1. wurtzite ZnTe (P63mc): r2SCAN hole mass (harmonic mean over directions) 0.284 m_e; vs experiment: ZnTe (zincblende, F-43m): hole mass 0.6 m_e
2. alpha-gallium oxide (R3̄c, rhombohedral): r2SCAN hole mass (harmonic mean over directions) 1.388 m_e
3. ordered In₀.₅Al₀.₅N (R3m, rhombohedral), biaxially strained by +1.5% in the (0001) plane: revPBE+D3(BJ) hole mass (harmonic mean over directions) 0.366 m_e
4. B1 magnesium oxide, +1.6% strain along the [001] axis, no transverse cell relaxation: PBE+D3 hole mass (harmonic mean over directions) 0.865 m_e
5. PbCdSe₂ (R3̄m, rhombohedral): revPBE hole mass (harmonic mean over directions) 0.491 m_e
6. zinc-blende cadmium selenide (F4̄3m, cubic), biaxially strained by +2.4% in the (111) plane: WC hole mass (harmonic mean over directions) 0.228 m_e; vs experiment: unstrained CdSe (P63mc): hole mass 0.6 m_e
7. 3C-SiC (F-43m), +2.4% uniaxial strain along [110]: WC hole mass (harmonic mean over directions) 0.489 m_e; vs experiment: unstrained SiC (3C, F-43m): hole mass 0.45 m_e
8. HfSiC₂ (R3m, rhombohedral): PBEsol (remark: doubtful) hole mass (harmonic mean over directions) 1.253 m_e
9. Pb₃CdSe₄ (R3̄m, rhombohedral): PBE hole mass (harmonic mean over directions) 0.229 m_e
10. zinc-blende boron phosphide (F4̄3m, cubic): GLLB-SC hole mass (harmonic mean over directions) 0.282 m_e
11. NaNCO (R3m, rhombohedral), under biaxial strain of +2% in the (0001) plane, other dimensions fixed: PBEsol hole mass (harmonic mean over directions) 2.573 m_e, energy relative to the unstrained cell 1.171 meV/atom, mean in-plane stress, positive in tension 0.867 GPa
12. AlBNAs (R3m, rhombohedral): r2SCAN hole mass (harmonic mean over directions) 0.297 m_e
13. antifluorite Na2Se (Fm-3m): PBE+D3(BJ) (remark: doubtful) hole mass (harmonic mean over directions) 0.751 m_e
14. sellaite (magnesium fluoride), at a pressure of 2 GPa: PBEsol hole mass (harmonic mean over directions) 2.896 m_e
15. LiAsH₆ (R3̄, rhombohedral): r2SCAN hole mass (harmonic mean over directions) 1.940 m_e
16. GaBNP (P3m1), -1.5% biaxial strain in the (0001) plane: PBE hole mass (harmonic mean over directions) 0.400 m_e